Computed values

Formula; Symmetry; Case; Theory; Result; lab value
TiMoS2Se2; P-6m2; Br substituting for S, 1 in 8; r2SCAN; electronic density of states near the Fermi level (within about 0.4 eV) 0.384 states/eV per atom; -
LiI; -; (001) slab, approx. thickness 15 Å, Cu instead of the outermost Li; PBE; E_vac − E_CBM 3.9 eV; -
A-type Y2O3; P-3m1; (11-20) surface, 7.3 Å film; MACE-MPA-0 (machine-learned potential); surface formation energy 1.3 J/m²; Y2O3 (cubic, Ia-3): mean surface energy 1.66 J/m² (surface enthalpy)
wurtzite AlAs; P6₃mc; -; PBE; formation energy -0.5 eV atom⁻¹; AlAs (F-43m): formation enthalpy -27.8 kcal/mol (298 K)